[DFT (r2SCAN)] InGaZnO4 quenched into the amorphous state at 270 K ps⁻¹, O atom (bonded to 2 In and 1 Zn at 1.94 to 2.17 Å), defect-free, quenched sample 8 (remark: such values missed their lab check; a learned potential made the glass): ¹⁷O C_Q = 4.20 MHz, quadrupolar asymmetry parameter η_Q = 0.29
[DFT (r2SCAN)] non-crystalline In–Ga–Zn oxide with [In]:[Ga]:[Zn] = 4:2:3, O atom (bonded to 2 In and 2 Ga; 3.71 Å from the defect) at an O vacancy (charge 0; the missing O was bonded to 3 In and 1 Zn; nearest metals In at 1.9 Å, In at 2.2 Å, Zn at 2.3 Å, In at 2.3 Å and Zn at 3.2 Å) (remark: such values missed their lab check; a learned potential made the glass; it may ionize in a larger cell): ¹⁷O C_Q = 3.71 MHz, quadrupolar asymmetry parameter η_Q = 0.26
[DFT (r2SCAN)] non-crystalline In–Ga–Zn oxide with [In]:[Ga]:[Zn] = 5:1:6, O atom (bonded to 4 In; 2.68 Å from the defect) at an O vacancy (charge 0; the missing O was bonded to 3 In and 1 Zn; nearest metals In at 1.5 Å, Zn at 1.8 Å, In at 2.3 Å, In at 2.9 Å and Zn at 3.3 Å) (remark: such values missed their lab check; a learned potential made the glass): ¹⁷O C_Q = 2.41 MHz, quadrupolar asymmetry parameter η_Q = 0.17
[DFT (r2SCAN)] am-In2O3, O atom (bonded to 4 In; 2.59 Å from the defect) at an O vacancy holding two H (charge +2; as one H on metal and a hydroxyl; the missing O was bonded to 4 In; nearest metals In at 2.0 Å, In at 2.3 Å, In at 2.4 Å, In at 3.0 Å and In at 3.7 Å) (remark: such values missed their lab check; a learned potential made the glass): ¹⁷O C_Q = -3.06 MHz, quadrupolar asymmetry parameter η_Q = 0.36
[LAK on r2SCAN geometries] non-crystalline In–Ga–Zn oxide with [In]:[Ga]:[Zn] = 2:2:1, O atom (bonded to 2 In, 1 Ga and 1 Zn; 3.96 Å from the defect) at interstitial H (charge -1; as H on metal; nearest metals In at 1.7 Å, Ga at 2.5 Å, Ga at 2.6 Å, Zn at 3.2 Å and Ga at 3.3 Å) (remark: such values missed their lab check; a learned potential made the glass; usually not the lowest form at this charge; includes a lasting rearrangement of the glass): ¹⁷O C_Q = -2.59 MHz
[DFT (r2SCAN)] amorphous In-Ga-Zn oxide (In:Ga:Zn = 2:1:1), O atom (bonded to 2 In and 1 Ga at 1.87 to 2.19 Å), defect-free, quenched sample 2 (remark: such values missed their lab check; a learned potential made the glass): ¹⁷O C_Q = 5.43 MHz, quadrupolar asymmetry parameter η_Q = 0.46
[LAK on r2SCAN geometries] non-crystalline In–Ga–Zn oxide with [In]:[Ga]:[Zn] = 10:1:1, O atom (bonded to 3 In; 3.25 Å from the defect) at an O vacancy (charge 0; the missing O was bonded to 2 In and 1 Ga; nearest metals Ga at 1.8 Å, In at 2.1 Å, In at 2.6 Å, In at 3.1 Å and In at 3.2 Å) (remark: such values missed their lab check; a learned potential made the glass; it may ionize in a larger cell): ¹⁷O C_Q = 3.34 MHz